HSE06 predicts that a W dopant on a Ti site (WTi) in rutile titania (space group P4_2/mnm) (charge +1, spin 1/2, about D2h symmetry, nucleus: W with 6 O at 1.91 to 1.98 Å, part of the defect and with the most spin) has a local spin population from Voronoi analysis of 0.659 electrons, a s contribution to the site's PAW-sphere spin magnetisation of 0.052 electrons, a p-projected spin magnetization within the atom's PAW sphere of 0.002 electrons and a d-projected spin magnetization within the atom's PAW sphere of 0.652 electrons. PBEsol on HSE06 geometries gives the Ti-O pair (Ti_In–O_i) in c-indium(III) oxide (charge 0, spin 1/2, on the In site with 6 O at a mean 2.19 Å, about C1 symmetry, nucleus: In with 6 O at 2.12 to 2.27 Å, 2.64 Å from the atom with the most spin) (remark: this charge is never the stable one) a local spin population from Voronoi analysis of 0.003 electrons. DD-PBE0 on HSE06 geometries predicts that Y on Si's site in beta-Si3N4 (space group P63/m) (charge +1, spin 1, about Cs symmetry, nucleus: Y with 7 N at 2.20 to 2.91 Å, part of the defect, 4.05 Å from the atom with the most spin) has a local spin population from Voronoi analysis of 0.000 electrons. PBEsol on HSE06 geometries predicts that the S–vacancy pair (SSi–VSi) in silicon (Si) (charge +1, spin 1/2, about Cs symmetry, nucleus: Si with 3 Si at 2.36 to 2.48 Å, 3.66 Å from the atom with the most spin, mean of 2 alike) has a local spin population from Voronoi analysis of 0.035 electrons. HSE06 gives the B-vacancy pair (BSi–VSi) in zinc-blende Si0.5Ge0.5 (space group F-43m) (an ordered alloy, charge -1, spin 1, about Cs symmetry, nucleus: Si with 4 Ge at 2.40 to 2.41 Å, 6.19 Å from the atom with the most spin, mean of 2 alike) a local spin population from Voronoi analysis of 0.017 electrons, a s contribution to the site's PAW-sphere spin magnetisation of 0.001 electrons and a p-projected spin magnetization within the atom's PAW sphere of 0.007 electrons. r²SCAN on HSE06 geometries predicts that a Mn dopant on a Ga site (MnGa) in gallium(III) nitride (GaN) (charge 0, spin 2, about C3v symmetry, nucleus: Mn with 4 N at 1.91 to 2.01 Å, part of the defect and with the most spin) has a local spin population from Voronoi analysis of 3.702 electrons. DD-PBE0 on HSE06 geometries gives interstitial C (C_i) in monoclinic hafnia (space group P2_1/c) (charge +1, spin 1/2, about C1 symmetry, nucleus: Hf with 7 O at 2.05 to 2.34 Å and 1 C at 2.32 Å, 2.32 Å from the atom with the most spin) a local spin population from Voronoi analysis of -0.007 electrons. DD-PBE0 on HSE06 geometries gives an oxygen divacancy (VO–VO) in ordered Hf0.5Zr0.5O2 (space group Pc) (polar orthorhombic phase, Hf and Zr in alternate (001) planes, charge -1, spin 1/2, on the O site with 2 Hf and 2 Zr at a mean 2.19 Å and the O site with 2 Hf and 2 Zr at a mean 2.19 Å, about C1 symmetry, nucleus: Zr with 5 O at 2.12 to 2.28 Å, with the most spin) (remark: this charge is never the stable one) a local spin population from Voronoi analysis of 0.377 electrons. HSE06 predicts that interstitial H in α-quartz SiO2 (space group P3221) (charge 0, spin 1/2, about C2 symmetry, nucleus: Si with 4 O at 1.61 Å, 3.62 Å from the atom with the most spin, mean of 2 alike) (remark: this charge is never the stable one) has a local spin population from Voronoi analysis of 0.002 electrons, a p-projected spin magnetization within the atom's PAW sphere of 0.001 electrons and a d-projected spin magnetization within the atom's PAW sphere of 0.001 electrons. r²SCAN on HSE06 geometries predicts that a Fe dopant on a Si site (FeSi) in 4H-silicon carbide (4H polytype, charge +1, spin 3/2, on the hexagonal site of Si, about C3v symmetry, nucleus: C with 3 Si at 1.89 to 1.91 Å and 1 Fe at 1.95 Å, 1.95 Å from the atom with the most spin, mean of 3 alike) (remark: the ground state is unsure) has a local spin population from Voronoi analysis of -0.061 electrons. DD-PBE0 on HSE06 geometries gives an oxygen divacancy (VO–VO) in cubic yttria (charge -1, spin 1/2, about C2 symmetry, nucleus: Y with 5 O at 2.28 to 2.31 Å, 3.96 Å from the atom with the most spin, mean of 2 alike) a local spin population from Voronoi analysis of 0.101 electrons. DD-PBE0 on HSE06 geometries predicts that interstitial H next to interstitial H in HfSiO4 (space group I41/amd) (charge -1, spin 1/2, about C2 symmetry, nucleus: Hf with 8 O at 2.11 to 2.31 Å, 3.1 Å from the atom with the most spin, mean of 2 alike) (remark: this charge is never the stable one) has a local spin population from Voronoi analysis of 0.002 electrons.